DFT results

Calculations on substitutional N in c-Si (charge 0, C3v symmetry, local vibrational mode: the only one, 2-fold degenerate) with r2SCAN yield a harmonic wavenumber of 656 cm-1, a harmonic wavenumber (64-site cell, one k-point) of 649 cm-1 and a harmonic wavenumber (¹⁵N in place of ¹⁴N at the defect's N) of 639 cm-1.
Calculations on the band of the wag of SiH2 bonded to I and N (one mode per cell) at the reacting site after the step N-H* + SiH2I2 → N-SiH2I* + HI on (0001) face of beta-Si3N4 carrying 6.0 NH2 sites and 6.0 NH sites per nm² (1.5 nm² cell) with r²SCAN+rVV10 (remark: such values missed their lab check in r2SCAN+rVV10; the product may have lower forms) yield a harmonic wavenumber of 851 cm-1.
With PBEsol, we obtain for the band of the Si-O stretch of OH bonded to Si (mixed with the motion of the slab's own bonds; 4 modes per cell) at the reacting site before the step O-H* + SiMe3(NMe2) → O-SiMe2(NMe2)* + CH4 on amorphous SiO2 with 4.1 OH per nm² (1.5 nm² cell) (remark: such values missed their lab check in r2SCAN+rVV10; one small patch, and a learned potential made the glass) a harmonic wavenumber (intensity-weighted mean) of 944 cm-1.
With RPBE at r²SCAN's lattice, we obtain for a pair made of an interstitial H atom and an interstitial N atom in m-HfO2 (charge +2, C1 symmetry, local vibrational mode: the 2nd highest of 4, a bend or wag of H across its bond to N) (remark: the structure may be metastable in r2SCAN) a harmonic wavenumber of 1353 cm-1.